{"compound": "ordered Ta1.5Nb0.5O5", "space_group": "Pmm2", "system": "ε_biax = -1% in the (100) plane", "method": "DFT (PBE)", "harmonic average of the effective mass of holes over crystal directions [m_e]": 1.885, "strain energy E_s [meV/atom]": 4.354, "average in-plane normal stress (+ tensile, − compressive) [GPa]": -5.227}
{"compound": "ordered In0.5Ga0.5S0.5Se0.5", "system": "2D sheet, +0.5% in-plane biaxial strain", "method": "GLLB-SC", "harmonic average of the effective mass of holes over crystal directions [m_e]": 2.912}
{"compound": "ferroelectric LiNbO3", "system": "ε_biax = -3% in the (11-20) plane", "method": "GLLB-SC", "remark": "doubtful", "harmonic average of the effective mass of holes over crystal directions [m_e]": 2.731}
{"compound": "B4N3P", "space_group": "Cm", "system": "ε_biax = -1.5% in the (001) plane", "method": "r2SCAN meta-GGA", "harmonic average of the effective mass of holes over crystal directions [m_e]": 0.322, "strain energy E_s [meV/atom]": 7.510, "average in-plane normal stress (+ tensile, − compressive) [GPa]": -10.73}
{"compound": "InAl2N3", "space_group": "Cmc21", "system": "ε_biax = +2% in the (001) plane", "method": "GLLB-SC", "harmonic average of the effective mass of holes over crystal directions [m_e]": 0.688}
{"compound": "3R-InAgO2", "system": "lattice parameters set to LuAgO2 values", "method": "DFT (PBEsol)", "remark": "doubtful: the gap is so narrow that the bands may be inverted", "harmonic average of the effective mass of holes over crystal directions [m_e]": 1.856}
{"compound": "LuKTe2", "space_group": "I4/mcm", "system": "on the lattice of LuTlTe2", "method": "DFT (PBEsol)", "harmonic average of the effective mass of holes over crystal directions [m_e]": 0.836}
{"compound": "ordered CsAl0.5Ga0.5S2", "space_group": "C2", "method": "MS2", "harmonic average of the effective mass of holes over crystal directions [m_e]": 2.200}